First-principles data

| Compound | Space group | Method | Volume [Å³/atom] |
|---|---|---|---|
| Si3Ge7 | I-4m2 | GGA-PBEsol | 21.9 |